OFR2 gives Ag-site Cu (CuAg) (site 2 of 4) in Ag4HgGe2S7 (space group Cc) (substituted fraction x = 1/8) (remark: doubtful: it includes the strain energy of another functional's geometry) a substitution energy of -0.3 eV.

HSE gives a (010)-oriented TiRuSi surface (space group Pnma) (3.9 Å thick film) (remark: doubtful: it includes the strain energy of another functional's geometry) a surface energy σ of 2.4 J/m2.

RS-DDH predicts that MgAg2SnSe4 (space group I-42m) (remark: doubtful) has a calculated widest DOS gap near the Fermi level E_F of 1.003 eV.

r2SCAN+SOC predicts that La-site Sc (ScLa) in SrLaY2Co (space group P2/m) (substituted fraction x = 1/6) has a mean density of states in a window of roughly ±0.4 eV centred on E_F of 1.085 states/eV per atom.

GGA-PBEsol predicts that a (010)-oriented ordered Hf0.25Ti1.75N surface (space group Imm2) (3.5 Å thick film) has a work function φ of 3.8 eV.

GGA-PBEsol gives a (110)-oriented GdRhSi surface (space group Pnma) (7.3 Å thick film) a magnetic moment per atom of 2.4 μB per atom.

r²SCAN gives Fe-site Co (CoFe) in Ba3RuFe2O9 (space group P-3m1) (substituted fraction x = 1/4) a substitution energy of 1.5 eV.

AM05 gives ordered ScZrSe1.5S1.5 (space group Pm) (remark: doubtful: it includes the strain energy of another functional's geometry) a formation enthalpy of -1.6 eV atom⁻¹.